Task: estimate the optB88-vdW result for spinel cadmium chromite (Fd-3m, cubic).
Answer: spin magnetic moment μ_S on the chromium atom 2.38 Bohr magnetons

Task: estimate the PBE+D3 result for Cr3B4 (Immm).
Answer: spin magnetic moment μ_S on the chromium atom 0.00 Bohr magnetons